First-principles data

Ca8Co (space group Fm-3m), +1.5% strain along [110], no Poisson relaxation | GAM | strain energy per atom 0.702 meV per atom | uniaxial stress (tension positive) 0.538 GPa
Si5Ge6C (space group P3m1), -0.75% axial strain in the [0001] direction | DFT-r2SCAN | strain energy per atom 0.727 meV per atom | uniaxial stress (tension positive) -1.458 GPa
Ni2MnSb (space group Pm-3m), -2.4% (001) biaxial strain | MACE-MPA-0 (machine-learned potential) | strain energy per atom 5.063 meV per atom | average in-plane stress (σxx + σyy)/2 (tensile > 0) -2.353 GPa
PdSn4 (space group Ccce), +3% strain along [100], no Poisson relaxation | MS1 (remark: doubtful: the cell may not be fully relaxed) | strain energy per atom 7.294 meV per atom | uniaxial stress (tension positive) 2.969 GPa
Ge2Ga2Te5 (space group P-3m1), +1% (0001) biaxial strain | rev-vdW-DF2 (remark: doubtful) | strain energy per atom 1.078 meV per atom
Ag2Cu2Al (space group Imm2), -3% axial strain in the [100] direction | DFT-PBEsol (remark: doubtful) | strain energy per atom 1.692 meV per atom
NbWTe4, isolated sheet, uniaxially strained in-plane by +2%, normal to a shortest lattice vector, remaining dimensions unchanged | PET-OMAD-S (machine-learned potential) | strain energy per atom 2.793 meV per atom | in-plane uniaxial stress (+ tensile, − compressive) 1.205 N/m
SrCu2O2 (space group I41/amd), +1% (110) biaxial strain | DFT-r2SCAN | strain energy per atom 1.222 meV per atom | average in-plane stress (σxx + σyy)/2 (tensile > 0) 1.411 GPa